Crystal; Space group; Case; Functional; Remark; Result
orthorhombic BaCuSe3Y; Cmcm; vacancy on the Cu sublattice; r2SCAN+rVV10 with HSE06 band edges; -; "charge-state transition level (-/0) referenced to the VBM 0.04 eV; charge-state transition level (-/0) under the CBM 1.74 eV"
monoclinic I2Sn; C2/m; (001) face, top layer a half-occupied layer of Sn, then I; r2SCAN+rVV10; -; change in distance of the outermost Sn atoms from the slab midplane on relaxation -0.20 Å
bulk 2H-Se2W; P63/mmc; Cu hopping between interstitial positions, singly positive; HSE; -; energy barrier for migration within the (0 0 1) plane 0.43 eV
chalcopyrite-type CuN2P; -; (110) face, top layer N, then CuP; r²SCAN; -; "empty surface state depth below EC 0.74 eV; tensile surface stress τ averaged over in-plane directions 1.2 N/m"
monoclinic AsAuGe; C2; O dopant on an As site; HSE; -; "charge-state transition level (0/+) referenced to the VBM 0.45 eV; charge-state transition level (0/+) under the CBM 0.00 eV"
orthorhombic O4SiV2; Pnma; (010) face, top layer a half-occupied layer of V, then O, from the bulk band edges; r2SCAN+U; -; ionization potential 3.73 eV
cubic Cl6Cs2Ge; Fm-3m; As dopant on a Ge site; HSE; -; "charge-state transition level (0/+) referenced to the VBM 1.48 eV; charge-state transition level (0/+) under the CBM 1.98 eV; charge-state transition level (-/0) referenced to the VBM 2.32 eV; charge-state transition level (-/0) under the CBM 1.15 eV"
tetragonal Al3C4Y5; P4/mbm; (210) face, top layer Al (out of AlC), then Y2Al (out of Y3Al), C (out of AlC) and C; r²SCAN; -; workfunction 3.57 eV
orthorhombic S4Sc2Sr; Pnma; (100) face, top layer Sr, then S, from the bulk band edges; HSE; -; electron affinity χ 2.76 eV
orthorhombic F2KNO; Pnma; (100) face, top layer 2 F, then K; r²SCAN; -; "energy of occupied surface states above the valence band maximum 0.34 eV; empty surface state depth below EC 0.11 eV; tensile surface stress τ averaged over in-plane directions 0.1 N/m"
α-Ca3N2; -; (211) face, top layer a half-occupied layer of Ca2N2, then CaN, from the bulk band edges; HSE; -; ionization potential 3.44 eV
RbKS; Pnma; -; r2SCAN+rVV10 with HSE06 band edges; only lower bounds; "p-type limit of EF − EV -0.16 eV; n-type doping limit below the CBM -0.10 eV"
tetragonal O3SrTi; I4/mcm; Pt hopping between interstitial positions, doubly positive; HSE; -; Em (3D) 3.65 eV
m-HfO2; -; S dopant on an O site neighboring a C dopant on an O site; HSE; "the host may rearrange around C_O–S_O(+8); C_O–S_O(+8) may not be converged; C_O–S_O(+6) may not be converged; a level of C_O–S_O may be missing"; "charge-state transition level (6+/8+) referenced to the VBM 0.66 eV; charge-state transition level (6+/8+) under the CBM 5.03 eV"
Mn3Nb(PO4)4; P1; (01-1) surface, ending in half a plane of O over P and O, from the bulk band edges; r2SCAN+U; -; electron affinity χ 7.05 eV
Ir2B3; P63/mmc; (0001) surface, ending in Ir over B; r²SCAN; -; workfunction 4.08 eV
wolframite InNbO4; -; Yb dopant on an In site, Δμ at the growth limit of lowest defect ΔHf; r2SCAN with HSE06 band edges; -; midgap formation energy 0.28 eV
Ca4Fe9O17; C2; -; r²SCAN; -; "μ_0M_s 0.47 T; spin polarization ratio at the Fermi level -100 %"
BaDy2PdO5; P4/mbm; Pd vacancy; r2SCAN with HSE06 band edges; further charges may be stable; "zero-phonon transition energy for electron capture by the q = -1 defect 3.08 eV; lattice reorganization energy λ (e⁻ capture, initial q = -1) 1.03 eV; mean phonon energy ħω for electron capture at q = -1 59 meV; lower bound on the HR factor for electron capture at charge -1 17.5; classical barrier for nonradiative electron capture in the -1 charge state 1.02 eV; emission peak energy for radiative electron capture in charge state -1 2.05 eV"
Hf0.75Zr0.25B2; P6/mmm; random alloy; r²SCAN; -; formation energy from the elements -1.07 eV per atom
tetragonal Be2GeP4Si; I-4; vacancy on the Be sublattice, Wyckoff site 2c, atomic coordinates 0, 0.5, 0.25; r2SCAN with HSE06 band edges; further charges may be stable; "unpaired-spin count for q = +2 0.00; unpaired-spin count for q = -1 1; unpaired-spin count for q = -2 0.00"
cubic Ga3RuY; Pm-3m; Ga and Ru on each other's sites, charge: 0; r²SCAN; -; energy required to interchange two atoms on nearby lattice sites 1.91 eV
tetragonal Co2P2Pr; I4/mmm; (101) face, top layer P, then Co; r²SCAN; 4f moments left out; atom-projected moment m of the Co atoms closest to the surface 0.14 Bohr magnetons
SrCa3IrO6; C2; (010) surface, ending in 2 Sr over 2 O; r²SCAN; -; workfunction 2.21 eV
hexagonal NiPY; P63/mmc; (0001) face, top layer Y, then NiP; r²SCAN; -; workfunction 3.91 eV
hexagonal AgBiSr; P63/mmc; (0001) face, top layer a half-occupied layer of Sr, then AgBi; r2SCAN+rVV10; -; change in distance of the outermost Sr atoms from the slab midplane on relaxation -0.44 Å
orthorhombic Ag2S2SnTe; Cmc21; (110) face, top layer AgSnTeS, then Ag, from the bulk band edges; HSE; -; electron affinity χ 4.66 eV
monoclinic Bi2PdPtSr; P21/m; (001) face, top layer Sr, then Bi; r2SCAN+rVV10; -; workfunction 2.48 eV
Ag2HfTe3; C2/m; (40-1) surface, ending in Te over half a plane of Ag and Te; r2SCAN+rVV10; -; tensile surface stress τ averaged over in-plane directions 0.3 N/m
tetragonal BaLa2N6Ta2; I4/mmm; (101) face, top layer TaN, then N; r²SCAN; -; tensile surface stress τ averaged over in-plane directions 2.3 N/m
hexagonal AsBO3Sr3; P63/mmc; (10-13) face, top layer a half-occupied layer of As, then SrO3; r²SCAN; -; surface energy γ 1.03 J/m²
orthorhombic AgMg2Sr; Cmcm; (001) face, top layer Mg, then SrAg; r²SCAN; -; tensile surface stress τ averaged over in-plane directions 0.1 N/m